Simulation summary

| compound | space group | method | hole mass (harmonic mean over directions) [m_e] | energy of mixing from Cu4Mg2SiGeS8 and Cu4Mg2SiGeSe8 in the Amm2 structure [meV/atom] |
|---|---|---|---|---|
| Cu4Mg2SiGeSe4S4 | Amm2 | DFT-r2SCAN | 0.508 | 6.953 |